Computed values

Crystal  Symmetry  System  Functional  Remark  Result  observed
rhombohedral ZnIn2S4  -  -  TASK  -  theoretical VBM–CBM gap 1.05 eV  band gap 2.86 eV (300 K, direct, allowed, optical)
ordered Sc0.25Al0.75N  Pm  -  HSE06+BSE  -  binding energy of the first direct exciton 0.654 eV; energy of the first bright exciton 4.662 eV; n at 589 nm including e–h interaction 2.390  -
V4NbC4  I4/m  -  HSE06  -  lowest zone-center optical phonon frequency (negative if imaginary) 145.6 1/cm  -
Sc2RuGa  P4/mmm  under 1.5 GPa  AM05  -  average volume per atom 16.9 Å³/atom  -
LiI  P-3m1  +0.5% uniaxial strain along [1-100]  rVV10  -  lowest zone-center optical phonon frequency (negative if imaginary) 45.39 1/cm  -
InAuNiSn  P3m1  biaxial ε_∥ = +1.5%, (11-20) plane  PBEsol  -  average volume per atom 19.4 Å³/atom  -
PbHg2ZnS4  Pmm2  -  optB88-vdW  -  theoretical VBM–CBM gap 0.59 eV  -
Ga6Se5S  P3m1  under 6 GPa  r2SCAN+D3(BJ)  -  average volume per atom 21.2 Å³/atom  -
wolframite-type NiMoO4  P2/c  +2% (010) biaxial strain, out-of-plane dimension fixed  r2SCAN  not the ground state  magnetic moment per atom 0.33 μB/atom  -
ordered Mg0.5Zn0.5Se  P-4m2  -  PBEsol on HSE06 bands+SOC  -  electron mobility averaged over all directions at 300 K 441.5 cm²/(V s); electron mobility perpendicular to the c axis at 300 K 442.7 cm²/(V s); electron mobility parallel to c at 300 K 439.0 cm²/(V s); hole mobility μ_h at 300 K (averaged over directions) 30.36 cm²/(V s); in-plane (ab) hole mobility at 300 K 30.71 cm²/(V s); hole drift mobility μ_p (∥ c, T = 300 K) 29.64 cm²/(V s)  -
ZrMoN  P4/nmm  -  MN15-L  -  density of states within about 0.2 eV of the Fermi energy 0.393 states/eV per atom  -
ZnSiBi2  I-42d  -  r2SCAN  -  mass per unit volume 6.941 g cm⁻³; ⟨d_NN⟩ 2.705 Å; a-axis lattice constant 6.283 Å; c lattice constant 12.40 Å; average distance from the Si site to its 4 nearest neighbors 2.702 Å  -
PoO2  Fm-3m  +2% biaxial strain in the (001) plane  SOGGA  without LO-TO splitting  highest-frequency Γ mode without LO–TO splitting 460 1/cm  -
rock salt TiN  -  +2% (111) biaxial strain, out-of-plane dimension fixed  PBEsol  -  theoretical VBM–CBM gap 0.00 eV  unstrained TiN (rock-salt (B1), Fm-3m): band gap 0 eV (a metal, no gap)
CaAl2C2  P-3m1  -  r2SCAN  -  E_f -0.41 eV/atom  -
TiCu2  P6/mmm  -  SevenNet-l3i5 (machine-learned potential)  -  E_f -0.12 eV/atom  -
ordered CaCd0.5Zn0.5Te2  I-4  -  r2SCAN  -  lowest zone-center optical phonon frequency (negative if imaginary) 43.71 1/cm; lattice thermal conductivity (κ_xx + κ_yy + κ_zz)/3 at 300 K 1.266 W/mK; lattice contribution to the thermal conductivity normal to the c axis at 300 K 1.322 W/mK; lattice thermal conductivity in the c direction at 300 K 1.152 W/mK; average lattice thermal conductivity of the isotopically pure crystal at 300 K 1.274 W/mK  -
GaBiIn2S6  Cm  -  TASK  -  harmonic average of the effective mass of holes over crystal directions 0.916 m_e  -
Ta2Pb  I4/mmm  -  PET-OMat-S (machine-learned potential)  -  E_f 0.36 eV/atom  -
ordered Cd0.2Zn0.8S0.8Se0.2  I-4m2  -  SevenNet-0 (machine-learned potential)  -  average volume per atom 22.0 Å³/atom  -
Mn2FeIn  F-43m  -  HSE12  not the ground state; doubtful  average volume per atom 17.6 Å³/atom  -
AgTeO  P1  -  PBEsol  -  lowest zone-center optical phonon frequency (negative if imaginary) 31.06 1/cm  -
AgZn2Al  Pmmn  -  PBEsol  -  theoretical VBM–CBM gap 0.00 eV  -
ordered Ga0.5Al0.5As  Pmm2  -  mBJ  -  theoretical VBM–CBM gap 2.02 eV  -